DFT results

[PBE+D3(BJ)] γ-InSe [R3m], sheet, 2 layers: cleavage energy Ecl = 0.3 J m⁻²
[r²SCAN+rVV10] HfTaTe4 (hafnium tantalum telluride) [P2/m], ultrathin sheet, 1 layer: cleavage energy Ecl = 0.4 J m⁻²
[PET-MAD-S 1.6+D3(BJ) (machine-learned potential)] BiSbSTe2 [R3m], sheet, 1 layer: cleavage energy Ecl = 0.4 J m⁻²
[PBE+D3(BJ)] TiSn2Se6 (titanium tin selenide) [C2/m], ultrathin sheet, 2 layers: cleavage energy Ecl = 0.4 J m⁻²
[PBE+D3(BJ)] antimony tritelluride [Pnma], ultrathin sheet, 2 layers: cleavage energy Ecl = 0.5 J m⁻²
[r²SCAN+rVV10] stannous oxide [Pmn2_1], ultrathin sheet, 1 layer: cleavage energy Ecl = 0.4 J m⁻²
[rev-vdW-DF2] 1T-platinum(IV) selenide, ultrathin sheet, 4 layers: cleavage energy Ecl = 0.4 J m⁻²
[PBE+D3(BJ)] InTe [R3m], sheet, 3 layers: cleavage energy Ecl = 0.3 J m⁻²
[r²SCAN+D3(BJ)] H4CdZnO4 [P2/m], ultrathin sheet, 1 layer: cleavage energy Ecl = 0.6 J m⁻²
[PBE+D3(BJ)] LiBiCl4 [C2/m], sheet, 2 layers: cleavage energy Ecl = 0.2 J m⁻²
[MACE-MPA-0+D3(BJ) (machine-learned potential)] orthorhombic silicon monophosphide [Cmc2_1], ultrathin sheet, 1 layer: cleavage energy Ecl = 0.5 J m⁻²
[PBE+D3(BJ)] Hf2ZrSe4Te2 [C2/m], ultrathin sheet, 2 layers: cleavage energy Ecl = 0.5 J m⁻²
[optB88-vdW] Janus PtSSe, ultrathin sheet, 2 layers: cleavage energy Ecl = 0.5 J m⁻²
[PBE+D3(BJ)] InSbTe3 [R3m], ultrathin sheet, 2 layers: cleavage energy Ecl = 0.5 J m⁻²
[optB88-vdW] SnSSe [P3m1], ultrathin sheet, 5 layers: cleavage energy Ecl = 0.4 J m⁻²
[PBE+D3(BJ)] NbSnS4 (niobium tin sulfide) [C2/m], ultrathin sheet, 2 layers: cleavage energy Ecl = 0.4 J m⁻²